Computed values

the ligand redistribution SiH(CH3)3(g) + Si2H6(g) → SiH2(CH3)2(g) + CH3SiH2SiH3(g) was studied in transition-state theory with Eckart tunneling on ωB97M-V//ωB97X-D3(BJ) (remark: not checked against measurements), where its common logarithm of the limiting high-pressure reaction probability per collision at 100 °C equals -46.3, its common logarithm of the limiting high-pressure reaction probability per collision at 200 °C equals -37.7, its common logarithm of the limiting high-pressure reaction probability per collision at 300 °C equals -32.1 and its common logarithm of the limiting high-pressure reaction probability per collision at 400 °C equals -28.2.
Within PBEsol + non-self-consistent spin-orbit coupling on rescaled r2SCAN geometries, a free-standing 0.95 nm diameter [110] nanowire of WSi2 in I4/mmm (24 atoms per repeat, as W8Si16, 300 K, current along the wire) (remark: not checked against measurements; partly reconstructed from the ideal cut) is found to have a G_ball (ΔEF = -0.2 eV) of 2.38 G₀, a G_ball (ΔEF = -0.1 eV) of 2.42 G₀, a G_ball (ΔEF = +0.1 eV) of 3.14 G₀ and a G_ball (ΔEF = +0.2 eV) of 2.37 G₀.
Within r2SCAN+rVV10, the reaction Si2H6(g) → Si2H5* + H* (dissociative adsorption) at the two atoms of one dimer (bare Si and bare Si) on clean Si(001)-2×1 at an in-plane strain of −1.5% (2.29 nm² cell) (remark: this method missed its lab check on barriers) is found to have an energy barrier measured from the adsorbed state of 0.18 eV, a relative energy of the transition state (zero = separated reactants) of -0.45 eV, an activation energy of the reverse reaction of 2.06 eV and an overall energy barrier (largest rise from any state to a later one) of 0.18 eV.
the gas-phase dissociation Mo(EtCp)(CO)2(NO) → Mo(EtCp)(CO)(NO) + CO was studied in ωB97M-V//ωB97X-D3(BJ) (remark: not checked against measurements), where its ΔE_diss(0 K) equals 2.03 eV.
B on F's site in CaF2 in Fm-3m was studied in HSE06 (remark: this charge state isn't settled), where its shortest B–F separation, defect charge +4 equals 1.38 Å, its distance of the B atom from the lattice site, charge +4 equals 0.66 Å, its shortest B–F separation, defect charge +2 equals 1.50 Å, its distance of the B atom from the lattice site, charge +2 equals 0.46 Å, its shortest B–F separation, defect charge +1 equals 1.40 Å and its distance of the B atom from the lattice site, charge +1 equals 0.55 Å.
Within PBEsol, rutile TiO2 with 1 Sn for Ti in 8 formula units ((101) film clamped to the lattice of IrO2, space group P-1, the ideal rutile cell's axes) (remark: the same calculation in PBEsol on the r2SCAN+rVV10 structure missed its lab check; for one orientation of the dopants) is found to have an ε∞,aa of 6.99, a bb component of the electronic dielectric tensor of 6.74 and an ε∞ (E ∥ c) of 8.04.
Interstitial Ga in zinc-blende GaP in F-43m (in its lowest form at each charge) was studied in HSE06 (remark: not checked against measurements), where its formation energy change ΔE_form at the VBM for defect charge +1 and a -1.5% hydrostatic change in cell volume equals 160 meV, its formation energy change ΔE_form at the VBM for defect charge +1 and a +1.5% hydrostatic change in cell volume equals -155 meV, its formation enthalpy change of the defect in charge state +1 with -2% equibiaxial strain in the (001) plane, Fermi energy at the valence-band edge equals 323 meV, its formation enthalpy change of the defect in charge state +1 with +2% equibiaxial strain in the (001) plane, Fermi energy at the valence-band edge equals -98 meV, its formation energy relative to the unstrained crystal at -1% strain under [110] uniaxial stress, charge +1, Fermi energy at the valence band edge equals 117 meV and its formation energy relative to the unstrained crystal at +1% strain under [110] uniaxial stress, charge +1, Fermi energy at the valence band edge equals -26 meV.
the gas-phase dissociative ionization e⁻ + MoOCl(NEt2) → MoO(NEt2) + Cl⁺ + 2 e⁻ was studied in r2SCAN-D4//ωB97X-D3(BJ) (remark: not checked against measurements; a ground state's spin is unsure), where its thermochemical onset at 0 K equals 17.48 eV.
Within RPBE//rev-vdW-DF2, B adatom on the Ir(211) surface with an initial F areal density of 14.6 nm⁻² (1.09 nm² cell) (remark: the same calculation in rev-vdW-DF2 missed its lab check on clean surfaces; the layer rearranges into a higher form than its reference, and a lower one may exist; an adsorbed state may be short-lived; the layer has a lower arrangement that the search missed) is found to have a formation energy referenced to gas-phase BH3 and H2 of 0.61 eV and an adsorption energy difference from the bare surface (positive if weaker) of 2.55 eV.
a stack of α-In2Se3-type In2S3 (fourfold side down), α-In2Se3-type In2S3 (fourfold side up) and α-In2Se3-type In2S3 (fourfold side down) (bottom to top) in AbBcA BaCcB CaAbC stacking (sites lettered from the bottom, anions in capitals) was studied in rev-vdW-DF2 (remark: not checked against measurements), where its fixed lattice constant (a = a_monolayer) equals 3.891 Å, its per-interface interlayer cohesive energy equals 16.19 meV/Å², its electrostatic potential offset between vacuum plateaus (top minus bottom) equals -1416.2 mV and its out-of-plane dipole moment per unit area P_2D (positive upward) equals -12.539 pC/m.
Within PBEsol on rescaled r2SCAN geometries, a freestanding 0.44-nm-diameter nanowire oriented along the [111] direction of cubic ruthenium aluminide in No. 221 (6 atoms per repeat, as Al3Ru3) is found to have a density of states at the Fermi level of 0.603 states/(eV atom).
HCl on bare beta-Ga2O3(010) (coverage 0.73 per nm², intact) was studied in RPA+rSE@PBEsol//r2SCAN+rVV10 (remark: not checked against measurements; the surface is metastable, as it has a lower form; at best metastable, as a reacted form is lower in r2SCAN+rVV10), where its adsorbate binding energy Eb (more negative = stronger binding) equals -0.34 eV.
Within PBEsol on r2SCAN geometries, an extra Ge atom in amorphous Ta4N5 (relaxed from the largest voids, mean over sites) (remark: not checked against measurements; a learned potential made the glass; the glass settled further at some sites) is found to have an E_sol vs. bulk Ge of 0.77 eV.
Within r2SCAN on r2SCAN+rVV10 geometries, a surface Ga atom (bonded to 3 As, and to C of the adsorbate; 0.1 Å below the adsorbate-free surface's top heavy atom) beside reacted ZnEt2 (split into C2H5Zn (on As) and C2H5 (on Ga)) on clean (110)-oriented GaAs surface (coverage 0.74 per nm²) (remark: other products may be lower) is found to have an atoms-in-molecules (AIM) charge on Ga in the ground state of 0.88 e and a QTAIM charge of Ga in the presence of the core hole, including the hole's charge of 0.88 e.
A substrate-free layer, 2.37 nm thick, parallel to the (111) plane of cubic silver in No. 225 (10 atomic layers, 300 K, current along [1-21]) was studied in PBEsol + non-self-consistent spin-orbit coupling on rescaled r2SCAN geometries (remark: not checked against measurements), where its Sharvin conductance per width GSh/W at a Fermi-level offset of -0.2 eV equals 25.3 G₀/nm, its Sharvin conductance per width GSh/W at a Fermi-level offset of -0.1 eV equals 25.6 G₀/nm, its Sharvin conductance per width GSh/W at a Fermi-level offset of +0.1 eV equals 26.1 G₀/nm and its Sharvin conductance per width GSh/W at a Fermi-level offset of +0.2 eV equals 26.5 G₀/nm.
Ti(CH3CH(CH3)OH)(CH3CH(CH3)O)2(NH) adsorbed on N/Ti-terminated TiN(100) was studied in rev-vdW-DF2, where its net QTAIM charge on the adsorbate equals -0.56 e, its work-function difference between the surface with and without the adsorbate, one adsorbate per 1.34 nm² equals -0.73 eV and its largest harmonic frequency of the adsorbed species equals 3433 1/cm.
the oxidation of the Si–Si bond in the silicon cluster model SiH2(OH)–SiH2SiH3 by aqueous peracetic acid (3 further explicit waters, etchant at 1 mol/L, multistep oxidation) was studied in ωB97M-V/C-PCM//B3LYP-D4 (remark: this method missed its lab check), where its free energy of activation ΔG_act (25 °C, max. rise from reactants or any prior minimum) equals 92.7 kJ/mol and its log₁₀(k_TST/s⁻¹) per bond (25 °C, [etchant] = 1 M) equals -3.5.
Within r2SCAN, hexagonal zirconium monotelluride in No. 187 (r2SCAN structure) (remark: its Fermi surface is small, so slight doping could change this greatly) is found to have a ballistic-limit conductance per cross-sectional area, current crossing the (0001) plane of 0.0499 ×10¹⁵ S/m², a ballistic-limit conductance per cross-sectional area, current crossing the (10-10) plane of 0.0424 ×10¹⁵ S/m², a ballistic-limit conductance per cross-sectional area, current crossing the (11-20) plane of 0.0428 ×10¹⁵ S/m² and a ballistic-limit conductance per cross-sectional area, current crossing the (10-11) plane of 0.0505 ×10¹⁵ S/m².
A complex of an oxygen-site vacancy and substitutional carbon on the oxygen site (VO–CO) in monoclinic HZO in No. 7 (polar orthorhombic phase, Hf and Zr in alternate (001) planes, charge +1, spin 1/2, on the O site with 2 Hf and 2 Zr at a mean 2.19 Å and the O site with 2 Hf and 2 Zr at a mean 2.19 Å, about C1 symmetry, nucleus: Hf with 5 O at 2.04 to 2.20 Å and 1 C at 2.19 Å, 2.19 Å from the atom with the most spin) was studied in PBEsol on HSE06 geometries (remark: this charge is never the stable one), where its atomic spin population (Voronoi partitioning) equals 0.011 electrons.
Within r2SCAN+rVV10, layered hexagonal Al0.75Sc0.25N (layers constrained to be planar) doped with 12.5% Zn on the cation sublattice and charge-compensated by 4.17% vacancies on the N sublattice (stress-free, one quasi-random Al30Sc12Zn6N46 cell) is found to have an average Bader charge per Al atom of 2.50 e, an average Bader charge per Zn atom of 1.05 e, an average Bader charge per Sc atom of 1.88 e and an average Bader charge per N atom of -2.26 e.
a vacancy of S in free-standing monolayer MoS2 (2H) under 2% biaxial compression was studied in rev-vdW-DF2 (remark: such values missed their lab check), where its (-1/0) CTL above the VBM equals 1.64 eV, its (-1/0) CTL below the CBM equals 0.17 eV and its ε(0/-1) vs. vacuum equals -4.43 eV.
Within RPBE on rescaled r2SCAN geometries, the substitutional-interstitial W-C pair (W on the Cu site) in cubic copper in No. 225 (108-site supercell) (remark: not checked against measurements) is found to have a binding energy Eb in the most energetically favorable arrangement identified (positive values indicate attraction) of 1.300 eV.
Within r2SCAN+rVV10, the reaction Al* + 3 F* + HBr(g) → Al vacancy + AlF2Br(g) + HF(g) at a top Al atom (originally bonded to 3 F and 3 O) on surface-fluorinated α-Al2O3(0001), 10.2 F nm⁻² (in a rebuilt form of the surface, 1.37 nm² cell) (remark: this method missed its lab check on which materials etch; the starting site has a lower form; the surface has many rebuilt forms, and lower ones may exist) is found to have an overall reaction energy per atom removed of 4.94 eV.
The reaction O-H* + Si3H8 → O-SiH(SiH3)2* + H2 on amorphous SiO2 with a methylated surface, used as a model of SiOCH, having 2.8 Si-CH3 and 1.4 OH per square nanometer (1.45 nm² cell, gas at 10 Pa) was studied in transition-state theory on r2SCAN+rVV10 (remark: not checked against measurements; one patch of a glass that a learned potential made; the slab may have a lower form), where its log10 of the product desorption prefactor in s⁻¹ (250 °C) equals 12.5 and its lg(k_des/s⁻¹) for gaseous product desorption, T = 250 °C equals 12.9.
wurtzite-type GaN with yttrium substituted on 16.7% of the cation sites ((0001) film at +3% biaxial strain, one quasi-random Ga40Y8N48 cell, uniform polarization reversal through the layered hexagonal structure) was studied in HSE06 on r2SCAN+rVV10 geometries, where its calculated energy gap (at the transition state) equals 2.45 eV.
Tetrakis(dimethylamido)hafnium adsorbed on a full inhibitor layer of isopropanol (bound by iPrOH → C3H7O* + ½ H2; 3.8 per nm²), less one molecule per cell, on Ru(0001) (clean surface) (1.57 nm² cell) was studied in rev-vdW-DF2//r2SCAN+rVV10 (remark: not checked against measurements; it binds more strongly between the inhibitors; the inhibitors move aside, over an unknown barrier), where its molecular adsorption energy (negative if bound) equals -0.31 eV.
Within LAK on r2SCAN geometries, an O atom (bonded to 4 In; 3.79 Å from the defect) at an O vacancy holding two H (charge 0; as two H on metals; the missing O was bonded to 3 In and 1 Zn; nearest metals In at 2.1 Å, In at 2.2 Å, Zn at 2.3 Å, In at 3.1 Å and In at 3.2 Å) in amorphous indium gallium zinc oxide with an atomic ratio of In:Ga:Zn = 10:1:1 (remark: such values missed their lab check; a learned potential made the glass) is found to have a ¹⁷O NMR quadrupolar coupling parameter C_Q of 3.16 MHz.
Within PBEsol ΔSCF on r2SCAN+rVV10 geometries, a C atom (in C6H5CoO; bonded to O and Co, and to 3 Mo of the surface) of the adsorbed product of the step CoCp(CO)2 → Co(C5H5)(CO)* + CO* on bare Mo(110) slab (coverage 0.89 per nm²) (remark: not checked against measurements; the product may have lower forms) is found to have a shift in carbon 1s binding energy from that of carbon bonded to oxygen and cobalt in dicarbonyl(cyclopentadienyl)cobalt vapour, once the work function of the surface without the adsorbate is added of -3.44 eV.
Within PW6B95-D3(BJ)//ωB97X-D3(BJ), the gas-phase silylation Pt(CH3)2(cod) + SiH4 → Pt(SiH3)(CH3)(cod) + CH4 (cod: 1,5-cyclooctadiene) (remark: not checked against measurements) is found to have an enthalpy of the singlet transition state for step 2 of 2 relative to the separated reactants at 298 K of 78.9 kJ/mol.
Within r2SCAN+rVV10, (La_Hf, V_O) defect pair at the 180° domain wall parallel to (010) in the polar orthorhombic Pca2₁ phase of Hf0.5Zr0.5O2 (with the tetragonal pattern reversed and the polar layers in register, which is locally Pbca, cations ordered in planes that alternate along c, charge +1, defect at (0, 0, 0) and (0.25, -0.25, 0.25) of the non-polar parent's cell, 3-fold O site, one defect per 53 Å² of wall, wall moving with oxygen crossing the cation plane) (remark: not checked against measurements) is found to have a clean-wall barrier for an equal wall area of 0.743 eV.
Within RPBE//rev-vdW-DF2, the SiH4 adsorbate on a Mo/Si-terminated (110) slab of tetragonal MoSi2 (remark: the same calculation in rev-vdW-DF2 missed its lab check on binding energies) is found to have a Gibbs adsorption energy within the harmonic approximation at 200 °C and 10 Pa of 0.46 eV, a Gibbs adsorption energy within the harmonic approximation at 300 °C and 10 Pa of 0.69 eV and a Gibbs adsorption energy within the harmonic approximation at 400 °C and 10 Pa of 0.91 eV.
Within scalar-relativistic LDA, an isolated neutral S–Y atom pair (lowest electronic state found, relative to the separate atoms) (remark: not checked against measurements) is found to have an E_int at R = 1.8 Å of -2.575 eV and an E_int at R = 2 Å of -5.625 eV.